{"compound": "C on Si's site near the interface of nitrided SiO2 on the polar faces of 4H-SiC", "system": "0.9 Å into the amorphous SiO2 from interface 2, the C face, (000-1), of 4H-SiC against nitrided SiO2, at a site bonded to 1 C + 3 O", "method": "HSE06", "remark": "one site in one model; one charge is only metastable; includes a wider rearrangement of the stack; its depth differs with its charge; this method missed its lab check", "transition level above valence band of 4H-SiC (+1/0) [eV]": -0.52, "transition level below conduction band of 4H-SiC (+1/0) [eV]": 3.66, "transition level above valence band of amorphous SiO2 (+1/0) [eV]": 1.75, "transition level below conduction band of amorphous SiO2 (+1/0) [eV]": 5.72, "transition level above valence band of 4H-SiC (0/-1) [eV]": 4.49, "transition level below conduction band of 4H-SiC (0/-1) [eV]": -1.36}